When orthorhombic Al5Cr2V2 (Immm, orthorhombic) (+1% biaxial strain in the (001) plane) is calculated with DFT (r2SCAN), the DOS within ~0.2 eV of EF is 0.577 states/eV per atom, the spin polarization around the Fermi energy is -40.47 %, the highest spin moment of any atom is 3.250 μ_B, the energy difference ΔE with respect to the unstrained lattice is 6.680 meV per atom and the direction-averaged in-plane stress σip (positive for tension) is 1.929 GPa.
We ran DFT-PBEsol on PdCuAsO (P4/nmm) (+0.75% biaxial strain in the (001) plane) and found that its DOS within ~0.2 eV of EF is 0.525 states/eV per atom, its energy difference ΔE with respect to the unstrained lattice is 0.936 meV per atom and its direction-averaged in-plane stress σip (positive for tension) is 1.514 GPa.
When MgSc4Al5 (P4/mmm) (-1.5% biaxial strain in the (001) plane) is calculated with optB86b-vdW, the DOS within ~0.2 eV of EF is 0.636 states/eV per atom.
When C10H11NTe (P-1) (at 2 GPa) is calculated with HSE06+D3(BJ), the calculated direct gap Eg,dir is 3.617 eV and the harmonic mean of the directional hole effective masses is 1.778 mₑ.